First-principles data

| Crystal | Symmetry | Case | Theory | Mean distance to the closest neighbouring atom [Å] | Slab thickness between the outermost nuclei [Å] | Shortest interatomic contact [Å] |
|---|---|---|---|---|---|---|
| K3F2Br | Immm | (100) surface, 12.8 Å film | DFT-HSE06 | 2.672 | 11.14 | 2.493 |